{"formula": "CuAgBa2", "sg": "R3m", "case": "-1% (11-20) biaxial strain", "xc": "r²SCAN", "wavenumber of the lowest-lying optical phonon at the Brillouin zone centre (negative if imaginary) [1/cm]": 44.84}
{"formula": "AgNO3", "sg": "R-3c", "xc": "r²SCAN", "highest zone-center phonon frequency of the computed cell [1/cm]": 1344}